DFT results

Within r²SCAN, the P_O defect (1-fold site) in W2InRbO8 (P-3m1) (12.5% P doping) is found to have a lattice parameter a of 5.926 angstrom, a c of 7.606 angstrom, a d_avg (doped site to nearest atom) of 2.293 angstrom and an atomic volume change ΔΩ/Ω_0 of 2.125 %.
IrSrSi (P2_13) was studied in r²SCAN, where its lattice parameter a equals 6.480 angstrom, its D_calc equals 7.517 g/cc, its ⟨d_NN⟩ equals 2.569 angstrom and its minimum atomic pair distance r_min equals 2.330 angstrom.
AgLuCs2F6 (Fm-3m) was studied in r²SCAN, where its lattice parameter a equals 9.161 angstrom, its D_calc equals 5.725 g/cc, its ⟨d_NN⟩ equals 2.388 angstrom and its minimum atomic pair distance r_min equals 2.135 angstrom.
Within r²SCAN, the Al_Ga defect in Ga2NiFe (P4/mmm) (1/16 substitution) is found to have a lattice parameter a of 3.998 angstrom, a c of 2.928 angstrom, a doped-site bond distance d_avg, averaged over the 8 nearest neighbours of 2.481 angstrom and an atomic volume change ΔΩ/Ω_0 of -0.133 %.
The Ag_Cu defect in ordered CuInS1.5Te0.5 (C2) (1/8 substitution) was studied in r²SCAN, where its lattice parameter a equals 12.87 angstrom, its b-axis lattice constant equals 5.742 angstrom, its c equals 5.716 angstrom, its doped-site bond distance d_avg, averaged over the 4 nearest neighbours equals 2.591 angstrom and its atomic volume change ΔΩ/Ω_0 equals 1.706 %.
The Al_Si defect (site 1 of 4) in TiSi2C3 (Cm) (1/16 substitution) was studied in r²SCAN, where its lattice parameter a equals 16.65 angstrom, its b-axis lattice constant equals 3.185 angstrom, its c equals 5.100 angstrom, its doped-site bond distance d_avg, averaged over the 4 nearest neighbours equals 2.024 angstrom and its atomic volume change ΔΩ/Ω_0 equals 0.580 %.
The In_Si defect (site 1 of 2) in WHfSi2C4 (P3m1) (1/8 substitution) was studied in r²SCAN, where its lattice parameter a equals 3.267 angstrom, its c equals 10.95 angstrom, its doped-site bond distance d_avg, averaged over the 4 nearest neighbours equals 2.176 angstrom and its atomic volume change ΔΩ/Ω_0 equals 3.111 %.
Within r²SCAN, the Pd_Pt defect in CuPtRhNb (I-4m2) (1/8 substitution) is found to have a lattice parameter a of 3.934 angstrom, a c of 7.477 angstrom, a doped-site bond distance d_avg, averaged over the 12 nearest neighbours of 2.735 angstrom and an atomic volume change ΔΩ/Ω_0 of -0.086 %.
SnSrO3 (C222_1) was studied in r²SCAN, where its lattice parameter a equals 5.770 angstrom, its b-axis lattice constant equals 10.02 angstrom and its c equals 9.786 angstrom.
Within r²SCAN, the Nb_Ti defect in B19 PdTi (1/16 substitution) is found to have a lattice parameter a of 4.569 angstrom, a b-axis lattice constant of 2.777 angstrom, a c of 4.884 angstrom, a doped-site bond distance d_avg, averaged over the 12 nearest neighbours of 2.819 angstrom and an atomic volume change ΔΩ/Ω_0 of 0.367 %.
Within r²SCAN, Pt substituting for Pd in Sr2PdNiAs4 (Pm) (1 in 4) is found to have a lattice parameter a of 4.486 angstrom, a b-axis lattice constant of 4.511 angstrom, a c of 8.639 angstrom, a doped-site bond distance d_avg, averaged over the 5 nearest neighbours of 2.515 angstrom and an atomic volume change ΔΩ/Ω_0 of 0.084 %.
The Se_Te defect (site 1 of 6) in In3SbTe6 (P2_1/m) (1/24 substitution) was studied in r²SCAN+D3(BJ), where its lattice parameter a equals 12.38 angstrom, its b-axis lattice constant equals 4.231 angstrom, its c equals 13.83 angstrom, its doped-site bond distance d_avg, averaged over the 5 nearest neighbours equals 2.987 angstrom and its atomic volume change ΔΩ/Ω_0 equals -0.654 %.
Within r²SCAN, Pb substituting for Ir in Cr3Ir (Pm-3n) (1 in 8) is found to have a lattice parameter a of 4.645 angstrom, a doped-site bond distance d_avg, averaged over the 12 nearest neighbours of 2.709 angstrom and an atomic volume change ΔΩ/Ω_0 of 2.208 %.
Within r²SCAN, Zn2Au2Ba3As4 (P-3m1) is found to have a lattice parameter a of 4.480 angstrom and a c of 16.66 angstrom.
Within r²SCAN, Rh5W (Amm2) is found to have a lattice parameter a of 4.351 angstrom, a b-axis lattice constant of 2.735 angstrom and a c of 14.13 angstrom.
Within r²SCAN, HfZrSn2S8 (C2/m) is found to have a lattice parameter a of 12.83 angstrom, a b-axis lattice constant of 7.342 angstrom and a c of 7.352 angstrom.
Fr2KFeF6 (Fm-3m) was studied in PBEsol, where its lattice parameter a equals 9.083 angstrom.
Within PBEsol, W substituting for Ti (10-fold site) in Ti3Co5 (Cmmm) (1 in 12) is found to have a lattice parameter a of 6.430 angstrom, a b-axis lattice constant of 7.622 angstrom, a c of 3.848 angstrom, a doped-site bond distance d_avg, averaged over the 10 nearest neighbours of 2.503 angstrom and an atomic volume change ΔΩ/Ω_0 of 0.258 %.
Within r²SCAN, Al4IrYSi2 (P4/mmm) is found to have a lattice parameter a of 4.166 angstrom and a c of 8.141 angstrom.
Ir substituting for Bi (6-fold site) in BiO2 (P-1) (1 in 12) was studied in r²SCAN, where its lattice parameter a equals 5.119 angstrom, its b-axis lattice constant equals 5.562 angstrom, its c equals 6.657 angstrom, its doped-site bond distance d_avg, averaged over the 6 nearest neighbours equals 1.964 angstrom and its atomic volume change ΔΩ/Ω_0 equals -2.047 %.
Within HSE06, Ca2VMnO7 (Cm) is found to have a lattice parameter a of 7.185 angstrom, a b-axis lattice constant of 9.309 angstrom and a c of 4.907 angstrom.
Within HSE06, VTiO4 (Pmc2_1) is found to have a lattice parameter a of 3.684 angstrom, a b-axis lattice constant of 8.908 angstrom, a c of 5.849 angstrom, a D_calc of 2.817 g/cc, a ⟨d_NN⟩ of 1.769 angstrom and a minimum atomic pair distance r_min of 1.644 angstrom.
Within r²SCAN, the Sb_Nb defect in Au2Nb (P6/mmm) (11.1% Sb doping) is found to have a lattice parameter a of 4.691 angstrom, a c of 2.757 angstrom, a doped-site bond distance d_avg, averaged over the 14 nearest neighbours of 3.032 angstrom and an atomic volume change ΔΩ/Ω_0 of 1.679 %.
Cd substituting for In in InGaBAs3 (Imm2) (1 in 5) was studied in r²SCAN, where its lattice parameter a equals 3.803 angstrom, its b-axis lattice constant equals 3.818 angstrom, its c equals 17.42 angstrom, its doped-site bond distance d_avg, averaged over the 4 nearest neighbours equals 2.574 angstrom and its atomic volume change ΔΩ/Ω_0 equals -0.566 %.
Within r²SCAN, Zn substituting for Mg (site 3 of 5) in Mg15Sc (P-6m2) (1 in 45) is found to have a lattice parameter a of 6.374 angstrom, a c of 10.21 angstrom, a doped-site bond distance d_avg, averaged over the 12 nearest neighbours of 3.113 angstrom and an atomic volume change ΔΩ/Ω_0 of -1.096 %.
Within PBEsol, CrCoMgS4 (Imma) is found to have a lattice parameter a of 6.970 angstrom, a b-axis lattice constant of 6.979 angstrom and a c of 9.883 angstrom.
The Y_Zr defect in 1T-ZrTe2 (P-3m1) (1/9 substitution) was studied in r²SCAN+D3(BJ), where its lattice parameter a equals 4.020 angstrom, its c equals 6.700 angstrom, its doped-site bond distance d_avg, averaged over the 6 nearest neighbours equals 3.019 angstrom and its atomic volume change ΔΩ/Ω_0 equals 1.617 %.
The Cd_Li defect (site 2 of 2) in PbCaLi2Cl6 (R3) (1/8 substitution) was studied in r²SCAN, where its lattice parameter a equals 6.888 angstrom, its c equals 18.11 angstrom, its doped-site bond distance d_avg, averaged over the 6 nearest neighbours equals 2.838 angstrom and its atomic volume change ΔΩ/Ω_0 equals 2.783 %.
Sn substituting for Al in AlB2 (P6/mmm) (1 in 8) was studied in r²SCAN, where its lattice parameter a equals 3.016 angstrom, its c equals 3.420 angstrom, its doped-site bond distance d_avg, averaged over the 12 nearest neighbours equals 2.531 angstrom and its atomic volume change ΔΩ/Ω_0 equals 6.281 %.
Si substituting for Ge (site 2 of 5) in Sn2Ge5 (P-1) (1 in 20) was studied in r²SCAN, where its lattice parameter a equals 4.175 angstrom, its b-axis lattice constant equals 5.939 angstrom, its c equals 15.10 angstrom, its doped-site bond distance d_avg, averaged over the 4 nearest neighbours equals 2.446 angstrom and its atomic volume change ΔΩ/Ω_0 equals -0.551 %.
The Zn_Ge defect in Co2SrGeP (I4mm) (1/5 substitution) was studied in r²SCAN, where its lattice parameter a equals 3.810 angstrom, its c equals 11.67 angstrom, its doped-site bond distance d_avg, averaged over the 4 nearest neighbours equals 2.386 angstrom and its atomic volume change ΔΩ/Ω_0 equals -1.201 %.
CrTaP (P-62m) was studied in r²SCAN, where its lattice parameter a equals 6.424 angstrom, its c equals 3.310 angstrom, its D_calc equals 11.12 g/cc, its ⟨d_NN⟩ equals 2.424 angstrom and its mean nearest-neighbour (NN) distance of tantalum for a coordination number of 11 equals 2.692 angstrom.